Task: estimate the r2SCAN result for Cd7S4Te3 (R3m, No. 160) (remark: doubtful: the gap is so narrow that the bands may be inverted).
Answer: me* 0.10 m_e

Task: estimate the PBEsol result for MgSeTe4Zn4 (R3m, No. 160).
Answer: lowest optical phonon frequency at Γ (imaginary shown as negative) 25.74 cm⁻¹

Task: estimate the PBEsol result for MgY2F8 (C2/m) (+3% uniaxial strain along [010]).
Answer: lowest optical phonon frequency at Γ (imaginary shown as negative) 110.2 cm⁻¹, ε∞ (isotropic average) 2.378 and static refractive index n(0) averaged over directions 1.542

Q: What does r2SCAN give for CuNi (Pm-3m, No. 221) (remark: without LO-TO splitting)?
A: The top zone-centre optical mode is 273 cm⁻¹.